Calculated properties

crystal	system	theory	remark	result
single Ru adatom on the Mo(110) surface alloy with 25 at.% Sb in the outermost layer	-	RPBE	not checked against measurements; the adatom is partly embedded, or the surface buckles under it; the added element's arrangement is assumed	hopping diffusion barrier in the easiest direction 1.013 eV; barrier for exchange with a surface atom 0.247 eV
otherwise clean GaN(10-10)	band of the antisymmetric Ga-N stretch of NH bonded to three Ga (mixed with the skeletal bend at NH bonded to three Ga; one mode per cell) at the reacting site before the step H* + H* → H2(g) (at two bonded surface atoms (Ga-H and N-H)), 1.3 nm² cell	PBEsol	-	mean length of the stretching bonds 1.971 Å
a free-standing (101) film of 8 cation layers cut from polar orthorhombic (Pca21) Hf0.5Zr0.5O2	polar axis c, Hf and Zr in alternate planes, with 4 H2O taken up on each face and 1 × (H⁺ taken off on the positive face and H⁺ added on the negative face) per 37 Å² cell	one-shot HSE06 on r²SCAN+rVV10 orbitals and geometries	not checked against measurements; the lowest empty level may be a vacuum state; some molecules are loosely bound and turn easily; sensitive to the arrangement of H; the k-mesh can miss a band edge	electron affinity (polarization's positive face) 1.86 eV; electron affinity (polarization's negative face) 0.52 eV; calculated band gap (counting any surface states) 4.9 eV
dissociative (e,2e) reaction of gas-phase TaOF leading to neutral TaF and the O⁺ ion	-	PBE0-D3(BJ)//ωB97X-D3(BJ)	not checked against measurements	thermochemical threshold energy at 0 K 21.65 eV
adsorbed CH₄ on an unsupported WSe₂ monolayer	undissociated, 0.66 molecules/nm²	rev-vdW-DF2//r²SCAN+rVV10	not checked against measurements	adsorption energy (negative if bound) -0.11 eV
a free-standing (100) film of 6 cation layers cut from antipolar orthorhombic (Pbca) HfO2	indexed on a 10.0 × 5.2 × 5.0 Å cell, at -3% biaxial strain, bare	one-shot HSE06 on r²SCAN+rVV10 orbitals and geometries	not checked against measurements; it may have no barrier to the lower form; only metastable; the k-mesh can miss a band edge	ionisation energy (mean of both faces) 8.54 eV; electron affinity (mean of both faces) 3.12 eV; calculated band gap (counting any surface states) 5.4 eV
non-crystalline In-Zn oxide of metal composition In:Zn = 5:1	O atom (bonded to 3 In; 3.99 Å from the defect) at an O vacancy holding two H (charge 0; as two H on metals; the missing O was bonded to 3 In; nearest metals In at 2.0 Å, In at 2.1 Å, In at 2.3 Å, In at 2.8 Å and In at 3.3 Å)	r2SCAN	not checked against measurements; a learned potential made the glass; with the core hole its sign may differ	initial-state O 1s binding-energy shift (relative to its element's mean in the defect-free film) 0.00 eV; initial-state O 1s binding-energy shift (relative to the same atom without the defect) 0.01 eV
Al(CH₃)₂Br* → Al(CH₃)Br* + CH₃* on Al-terminated Al₃Ta(110)	-	r²SCAN+rVV10//rev-vdW-DF2	the same calculation in rev-vdW-DF2 missed its lab check; no saddle was found on the path; the top lies below the separated reactants or products	energy of the proposed path's top above the adsorbed reactant 0.10 eV; energy of the proposed path's top relative to the gas-phase reactant -1.63 eV
aqueous cleavage of the B-O bond of [B(OH)F2-OSiH3]⁻ (a cluster model of borosilicate glass) by water (helped by H3PO4)	reactants plus 3 explicit H2O, etchant conc. 1 M, dissociative mechanism	ωB97M-V/SMD//B3LYP-D4	this method missed its lab check; no saddle was found, so a constrained structure stands in for it	electronic energy of the second transition state relative to the separated reactants (B-O forms) 3.5 kJ/mol
amorphous SiO₂ with a methylated surface, used as a model of SiOCH, having 2.8 Si-CH₃ and 1.4 OH per square nanometer	reaction O-H* + AlMe2(OiPr) → O-AlMe(OiPr)* + CH4 (AlMe2(OiPr) = isopropoxodimethylaluminium), A = 1.45 nm² per cell	r²SCAN+rVV10	one patch of a glass that a learned potential made; the slab may have a lower form	H-C distance at the transition state (a bond that the reaction forms) 1.57 Å; Al-O distance at the transition state (a bond that the reaction forms) 1.90 Å; O-H distance at the transition state (a bond that the reaction breaks) 1.12 Å; Al-C distance at the transition state (a bond that the reaction breaks) 2.09 Å; lower bound on the transition state's imaginary frequency 804 cm-1
clean Si(100)-p(2×2) with buckled dimers	C atom (bonded to 3 H and C) of intact adsorbed Pt(MeCp)Me3, 0.85 nm⁻² coverage	PBEsol ΔSCF on r²SCAN+rVV10 geometries	its lab check passed, but had no case like this; partly dissociated, with a bond stretched by over 18%; at best metastable, as a reacted form is lower	core-level C 1s binding energy (from the vacuum level of the adsorbate-free surface, calibrated to one measured line) 290.10 eV
Ru(101̄5) with adsorbed cyclo-C(CH)CCCCHCH	-	rev-vdW-DF2	-	net Bader charge on the adsorbate -1.28 e; work function change on adsorption (one adsorbate per 1.35 nm²) -0.33 eV; highest harmonic wavenumber of the adsorbate 3078 cm-1
thermal ALD process for TaSi₂ with Ta(CH₃O)₅ as the first precursor and SiH₂I₂ as the second reactant on Si-terminated TaSi₂(101̄2)	doses: 10 Pa for 2 s then 100 Pa for 10 s, with 5 s purges	a mean-field microkinetic model on optB88-vdW//rev-vdW-DF2 (worse than guessing on published processes)	this model missed its lab check; growth from the precursor alone may be false; the model has no sink for the precursor's carbon, so any that stays limits growth; saturation is unsure, as dense layers rebuild the surface; no growth of TaSi2, with solid SiC favoured; that may be false, as this functional puts deposition too far uphill	net Si growth per cycle (100 °C) 0.00 atoms/nm²; net Ta growth per cycle (100 °C) 0.00 atoms/nm²; net Si growth per cycle (200 °C) 0.00 atoms/nm²; net Ta growth per cycle (200 °C) 0.00 atoms/nm²
corundum (aluminum(III) oxide)	Hᵢ-Hᵢ, charge -1, spin 1/2, about C1 symmetry, nucleus: Al with 6 O at 1.87 to 2.00 Å and 1 H at 1.91 Å, 1.91 Å from the atom with the most spin	HSE06	this charge is never the stable one; the isotropic part lacks core polarization	principal ²⁷Al hyperfine value (smallest in size) -21.7 MHz; principal ²⁷Al hyperfine value (middle in size) -31.4 MHz; principal ²⁷Al hyperfine value (largest in size) -31.4 MHz
the aqueous oxidation of the Si-Si bond of SiH(SiH3)2-SiH3 (a cluster model of silicon) by peracetic acid with HF	3 further explicit waters, etchant at 1 mol/L, its parts already together, one-step oxidation	LC-ωPBE-D3(BJ)/SMD//B3LYP-D4	this method missed its lab check	Gibbs energy of the reactant complex relative to the separated reactants (25 °C) 23.5 kJ/mol; Gibbs energy of the transition state relative to the separated reactants (2 Si-O bonds form, Si-Si breaks, O-O breaks and 2 H transfers, 25 °C) 137.1 kJ/mol; Gibbs energy of the product complex relative to the separated reactants (25 °C) -452.4 kJ/mol
wurtzite Zn0.67Mg0.33O with La on 8.33% of the cation sites and compensating vacancies on 4.17% of the cation sites	stress-free, one quasi-random Zn26Mg16La4O48 cell, single domain	r2SCAN	the same calculation in r2SCAN+rVV10 missed its lab check	piezoelectric constant d33 20.4 pm/V; piezoelectric constant d31 -8.9 pm/V; piezoelectric constant d15 -24.4 pm/V; piezoelectric constant d33,f of a clamped film (along c) 10.73 pm/V
low-density a-InGaZnO₄ model with ρ = 4.75 g·cm⁻³	O atom (bonded to 2 In, 1 Ga and 1 Zn at 1.88 to 2.31 Å), non-defective cell, melt-quench realization 2	r²SCAN with semicore states	such values missed their lab check; a learned potential made the glass	quadrupole coupling C_Q of ¹⁷O -2.41 MHz
TiO₂ anatase	(112)-oriented film under +2% biaxial strain, space group C2/c	PBEsol	not checked against measurements	lowest zone-center optical phonon (24-atom cell, no LO-TO splitting) 73 cm-1; highest zone-center optical phonon (24-atom cell, no LO-TO splitting) 791 cm-1
2L SnSe₂ (antiparallel, AbC CbA)	εxx = εyy = -2%, atomic planes listed from the bottom, A/B/C for anions and a/b/c for cations	HSE06-D3(BJ) on r²SCAN+rVV10 geometries	not checked against measurements; sensitive to the layer spacing, which this method didn't relax	energy relative to AbC AcB stacking 131.27 meV per unit cell
CsCl-type MgAu	cell and coordinates from the r²SCAN meta-GGA	r2SCAN	-	product ρλ of resistivity and mean free path (constant mean free path) 8.79 ×10⁻¹⁶ Ω m²
the reaction cyclo[CCCH2CH2CCHCH2CH2]* → cyclo[CCCH2CH2CHCCH2CH]* + H* on Ir(211)	-	RPBE//rev-vdW-DF2	-	activation barrier from the adsorbed reactant 0.87 eV
amorphous 2:1:1 indium-gallium-zinc oxide	O atom (bonded to 4 In; 2.75 Å from the defect) at an O vacancy holding one H (charge +1; as H on metal; the missing O was bonded to 3 In and 1 Ga; nearest metals In at 2.0 Å, Ga at 2.0 Å, In at 2.7 Å, In at 3.3 Å and Ga at 3.6 Å)	r2SCAN	not checked against measurements; a learned potential made the glass; without the cell's charged background, about 0.2 eV higher per unit of positive charge; with the core hole its sign may differ	initial-state O 1s binding-energy shift (relative to its element's mean in the defect-free film) 0.71 eV; initial-state O 1s binding-energy shift (relative to the same atom without the defect) 0.30 eV
second transition state in the aqueous cleavage of the Si-Si bond of Si(OH)-Si across the dimer of a nine-atom cage cut from Si(100) and capped with H (a cluster model of silicon) by OH⁻	3 further explicit waters, etchant at 1 mol/L, direct path with no adduct; at this point: H transfer	B3LYP-D4/C-PCM	-	Si-Si distance (bond to the leaving group) 3.991 Å; magnitude of the imaginary frequency 1277 cm-1
isolated slab with 8 metal-atom layers built from bulk non-polar Pbcn ZrO₂ in the (011) orientation	top and bottom surfaces each with 2 H₂O added per 38 Å², Miller indices of the 5.0 × 5.6 × 5.2 Å cell	r²SCAN+rVV10	this method missed its lab check; the Pbcn crystal isn't quite a minimum; it may have no barrier to the lower form; rough, as the bare film leaves this phase; only metastable	energy change from the bare film (per H2O taken up, negative if favorable) -1.640 eV
amorphous In-Zn oxide (In:Zn = 1:1)	O atom (neighbours Zn at 1.93 Å (which has 4 O), In at 2.08 Å (5 O), Zn at 2.12 Å (4 O), In at 2.24 Å (6 O); 2.93 Å from the defect) at an O vacancy (charge +2; the missing O was bonded to 1 In and 3 Zn; nearest metals Zn at 2.3 Å, Zn at 2.3 Å, Zn at 2.5 Å, In at 2.5 Å and Zn at 3.0 Å)	r²SCAN ΔSCF	not checked against measurements; a learned potential made the glass; without the cell's charged background, about 0.2 eV higher per unit of positive charge	core-level O 1s binding-energy shift (relative to its element's mean in the defect-free film) 0.14 eV
free pair of neutral lithium and rhenium atoms	sign convention: + for a positive Re end, state: lowest found	scalar-relativistic r²SCAN	-	dipole moment (0.9 Å apart) 1.64 D; dipole moment (1 Å apart) 1.31 D; dipole moment (1.1 Å apart) 1.00 D; dipole moment (1.2 Å apart) 0.34 D; dipole moment (1.3 Å apart) -0.56 D; dipole moment (1.4 Å apart) -1.60 D
H interstitial in an amorphous Ga-Zn mixed oxide (Ga:Zn = 1:5 by moles of metal)	independent structural model 5 with 150 atoms	DD-PBE0	a learned potential made the glass; the activation energy is too high, to judge by measurements	long-range migration barrier from the deepest site (charge +1) 1.38 eV
O vacancy next to 2 substitutional N on 2 neighboring O sites, near the interface of amorphous SiO₂ on amorphous InGaZnO₄	depth in a-InGaZnO₄ = 1.3 Å, relative to interface 1	HSE06	one site in one model	net spin moment (charge state -1) 1 μB; largest Hirshfeld spin of one atom, on Ga (charge state -1) 0.30 μB
clean W(110) surface	reaction MoO2Cl2 → MoO2Cl* + Cl* at a full inhibitor layer of 3-hexyne (bound by hexyne → C6H9* + ½ H2; 3.4 per nm²), A = 1.48 nm² per cell	r²SCAN+rVV10	not checked against measurements; the top may be a constrained point on the way into the layer	transition-state energy (relative to the separated reactants) -0.14 eV
Co(H₃SiO₄)(H₂O)₅⁺ (aq)	octahedral, quartet, ligand bound by 1 O, protonated at O ×3; ligand, in any protonation state: silicate	ωB97M-V/SMD//B3LYP-D4 with no outer waters	-	intrinsic atomic orbital charge on Co 1.42 e; intrinsic atomic orbital charge on the H3SiO4 ligand -0.74 e; mean intrinsic atomic orbital charge per water ligand 0.06 e; intrinsic atomic orbital charge on the most positive H 0.434 e; spin population on Co 2.79
the gas-phase ion-pair formation e⁻ + RhS2 → RhS⁺ + S⁻ + e⁻	-	CCSD(T)//ωB97X-D3(BJ)	not checked against measurements; some of this molecule's thresholds have a large triples correction; a ground state's spin is unsure; a species has a lower, rearranged form	thermochemical threshold energy at 0 K 9.54 eV
[TiCl(H₂O)₅]³⁺(aq) + Cl⁻(aq) ⇌ [TiCl₂(H₂O)₄]²⁺(aq) + H₂O	-	ωB97M-V/C-PCM//B3LYP-D4 with no outer waters	the same calculation in ωB97M-V/SMD missed its lab check	log10 of the binding constant at 25 °C 20.2